TaFr2OCl5 [I4mm, #107] by r²SCAN → E_form -2.16 eV per atom
TaZr2HfN4 [P3m1, #156], V_Hf× defect, pure-element reservoirs, 32-atom supercell by rev-vdW-DF2 (remark: doubtful: it includes the strain energy of another functional's geometry) → formation energy 2.94 eV
SnHgCa2 [Fm-3m, #225], Cd_Hg defect, 1 in every 8 substituted by PBEsol → substitutional energy 0.50 eV
RhIrY2 [Fm-3m, #225], Ag_Ir defect, 1 in every 8 substituted by r²SCAN+SOC → substitutional energy 1.19 eV